Computed values

We ran transition-state theory on RPBE with r2SCAN+rVV10's prefactor on a single Zn adatom on Cu(100) (remark: the same calculation in r2SCAN+rVV10 missed its lab check on barriers) and found that its hopping rate per path in the easiest direction at 25 °C is 3.6e+08 s⁻¹, its hopping rate per path in the easiest direction at 100 °C is 2.3e+09 s⁻¹, its hopping rate per path in the easiest direction at 250 °C is 1.9e+10 s⁻¹ and its hopping rate per path in the easiest direction at 400 °C is 6.2e+10 s⁻¹.
We ran transition-state theory on r2SCAN+rVV10 on one adsorbed Zn atom on an Ta(100) substrate (remark: this method missed its lab check on barriers) and found that its hopping rate per path in the easiest direction at 25 °C is 1.6 s⁻¹, its hopping rate per path in the easiest direction at 100 °C is 510 s⁻¹, its hopping rate per path in the easiest direction at 250 °C is 380000 s⁻¹ and its hopping rate per path in the easiest direction at 400 °C is 1.5e+07 s⁻¹.
We ran transition-state theory on HSE06//r2SCAN+rVV10 on an individual sulfur adatom on the surface of monolayer 1T-SnS₂ (remark: the same calculation in r2SCAN+rVV10 missed its lab check on barriers; the prefactor is assumed, and may be tenfold off) and found that its hopping rate per path in the easiest direction at 25 °C is 0.021 s⁻¹, its hopping rate per path in the easiest direction at 100 °C is 21 s⁻¹, its hopping rate per path in the easiest direction at 250 °C is 62000 s⁻¹ and its hopping rate per path in the easiest direction at 400 °C is 5.5e+06 s⁻¹.
We ran transition-state theory on PBEsol on one adsorbed Ta atom on an W(211) substrate (remark: the same calculation in r2SCAN+rVV10 missed its lab check on barriers) and found that its hopping rate per path in the easiest direction at 25 °C is 2.3 s⁻¹, its hopping rate per path in the easiest direction at 100 °C is 580 s⁻¹, its hopping rate per path in the easiest direction at 250 °C is 310000 s⁻¹ and its hopping rate per path in the easiest direction at 400 °C is 1e+07 s⁻¹.